amorphous InGaZnO4 (a-InGaZnO4), In atom (bonded to 5 O; 3.79 Å from the defect) at an O vacancy (charge +2; the missing O was bonded to 2 In, 1 Ga and 1 Zn; nearest metals In at 2.3 Å, In at 2.3 Å, Zn at 2.5 Å, Ga at 2.9 Å and Ga at 3.2 Å) / LAK on r2SCAN geometries (remark: such values missed their lab check, which had only other elements; a learned potential made the glass) / quadrupole coupling C_Q of ¹¹⁵In 268 MHz